Formula	Method	Remark	Result
amorphous (SnO2)0.677(Ga2O3)0.075(WO3)0.151(HfO2)0.097	r2SCAN+rVV10	a learned potential made the glass	mass density (ρ) 6.718 g/cc; modulus of elasticity in tension 113 GPa; average cation coordination number 5.66; average nearest-neighbor bond length 2.023 Å; energy of formation from the elements -2.02 eV per atom
amorphous Hf0.56La0.27Si0.17O1.052N0.542	r2SCAN with HSE06's shift	a learned potential made the glass	theoretical Tauc optical gap 3.86 eV; index of refraction (n) for 633 nm light 2.224
amorphous (WO3)0.21(TeO2)0.79	r2SCAN with HSE06's shift	a learned potential made the glass	theoretical Tauc optical gap 3.55 eV; index of refraction (n) for 633 nm light 2.175
amorphous Ge50Sb11Se20Te19	r2SCAN with HSE06's shift	a learned potential made the glass; this method failed a lab check: Tauc gap, between like materials	theoretical Tauc optical gap 0.408 eV
amorphous (HfO2)0.444(SiO2)0.321(Nb2O5)0.142(Y2O3)0.093	r2SCAN with HSE06's shift	a learned potential made the glass	theoretical Tauc optical gap 4.69 eV; index of refraction (n) for 633 nm light 1.960
amorphous As23Ge11Se66	r2SCAN with HSE06's shift	a learned potential made the glass; this method failed a lab check: Tauc gap, between like materials	theoretical Tauc optical gap 1.59 eV
amorphous Ga29Ge40Te31	r2SCAN with HSE06's shift	a learned potential made the glass; this method failed a lab check: Tauc gap, between like materials	theoretical Tauc optical gap 0.649 eV
amorphous (In2O3)0.35(SnO2)0.571(Ga2O3)0.079	DFT-r2SCAN	a learned potential made the glass	static relative permittivity 15.6
amorphous Si20Ge5Te41.2Se33.8	r2SCAN+D3	a learned potential made the glass	form. energy -0.144 eV per atom
amorphous (SnO2)0.621(In2O3)0.269(Ga2O3)0.11	r2SCAN+rVV10	a learned potential made the glass	mass density (ρ) 6.488 g/cc; modulus of elasticity in tension 119 GPa; average cation coordination number 5.60; average nearest-neighbor bond length 2.082 Å; energy of formation from the elements -1.81 eV per atom
amorphous Ge57Si14La10Te19 oxide	r2SCAN+rVV10	a learned potential made the glass	mass density (ρ) 4.341 g/cc; modulus of elasticity in tension 60.0 GPa; average cation coordination number 4.45; average nearest-neighbor bond length 1.904 Å; energy of formation from the elements -1.96 eV per atom
amorphous (Al2O3)0.403(ZrO2)0.561(Ta2O5)0.036	r2SCAN with HSE06's shift	a learned potential made the glass	theoretical Tauc optical gap 5.20 eV; index of refraction (n) for 633 nm light 1.949
amorphous Hf50Ti30Y20 oxide	r2SCAN with HSE06's shift	a learned potential made the glass	theoretical Tauc optical gap 4.52 eV; index of refraction (n) for 633 nm light 2.136
amorphous (HfO2)0.506(TiO2)0.345(Nb2O5)0.149	DFT-r2SCAN	a learned potential made the glass	static relative permittivity 20.8
amorphous (HfO2)0.765(Sc2O3)0.235	r2SCAN+rVV10	a learned potential made the glass	mass density (ρ) 7.632 g/cc; modulus of elasticity in tension 149 GPa; average cation coordination number 6.29; average nearest-neighbor bond length 2.107 Å; energy of formation from the elements -3.76 eV per atom
amorphous Ge13Sb16S71	DFT-r2SCAN	a learned potential made the glass	static relative permittivity 10.5
amorphous Ge40Se46S14	r2SCAN+rVV10	a learned potential made the glass	mass density (ρ) 4.138 g/cc; modulus of elasticity in tension 22.0 GPa; mean coordination 2.77; average nearest-neighbor bond length 2.376 Å; energy of formation from the elements -0.195 eV per atom
amorphous Ge18Se24S58	DFT-r2SCAN	a learned potential made the glass	static relative permittivity 6.28
amorphous Si0.57B0.33Al0.1O1.388N0.264	DFT-r2SCAN	a learned potential made the glass	static relative permittivity 4.09
amorphous Zr62La38 oxide	r2SCAN with HSE06's shift	a learned potential made the glass	theoretical Tauc optical gap 5.15 eV; index of refraction (n) for 633 nm light 2.118
amorphous Si65Zr25Mg5Ti5 oxide	r2SCAN+rVV10	a learned potential made the glass	mass density (ρ) 3.097 g/cc; modulus of elasticity in tension 76.2 GPa; average cation coordination number 4.51; average nearest-neighbor bond length 1.805 Å; energy of formation from the elements -3.13 eV per atom
amorphous (SnO2)0.75(In2O3)0.25	r2SCAN with HSE06's shift	a learned potential made the glass	theoretical Tauc optical gap 2.11 eV; index of refraction (n) for 633 nm light 2.098
amorphous (HfO2)0.452(La2O3)0.155(Y2O3)0.135(ZrO2)0.258	r2SCAN with HSE06's shift	a learned potential made the glass	theoretical Tauc optical gap 5.35 eV; index of refraction (n) for 633 nm light 2.066
amorphous Zr64Ti8Nb6Te22 oxide	r2SCAN+rVV10	a learned potential made the glass	mass density (ρ) 5.287 g/cc; modulus of elasticity in tension 105 GPa; average cation coordination number 5.83; average nearest-neighbor bond length 2.086 Å; energy of formation from the elements -3.01 eV per atom
amorphous (SnO2)0.66(ZnO)0.277(In2O3)0.064	r2SCAN+rVV10	a learned potential made the glass	mass density (ρ) 6.450 g/cc; modulus of elasticity in tension 123 GPa; average cation coordination number 5.45; average nearest-neighbor bond length 2.059 Å; energy of formation from the elements -1.72 eV per atom
amorphous Al50Ta36Si14 oxide	DFT-r2SCAN	a learned potential made the glass	form. energy -3.014 eV per atom
amorphous Hf69Al31 oxide	r2SCAN with HSE06's shift	a learned potential made the glass	theoretical Tauc optical gap 5.65 eV; index of refraction (n) for 633 nm light 1.993
amorphous C51H49 at 1.716 g/cm³	r2SCAN+rVV10	a learned potential made the glass	modulus of elasticity in tension 91.6 GPa; mean coordination 3.47; average nearest-neighbor bond length 1.483 Å; energy of formation from the elements 0.0722 eV per atom; hydrostatic stress (compression positive) 7.8 GPa
amorphous (ZrO2)0.561(La2O3)0.17(SiO2)0.269	r2SCAN with HSE06's shift	a learned potential made the glass	theoretical Tauc optical gap 5.50 eV; index of refraction (n) for 633 nm light 1.986
amorphous As6Ge5Se89	DFT-r2SCAN	a learned potential made the glass	static relative permittivity 8.03
amorphous Ge26As38Se36	r2SCAN with HSE06's shift	a learned potential made the glass; this method failed a lab check: Tauc gap, between like materials	theoretical Tauc optical gap 1.14 eV
amorphous H48C36Si16 at 1.594 g/cm³	r2SCAN+rVV10	a learned potential made the glass	modulus of elasticity in tension 53.5 GPa; average nearest-neighbor bond length 1.830 Å; energy of formation from the elements -0.0262 eV per atom; hydrostatic stress (compression positive) -0.26 GPa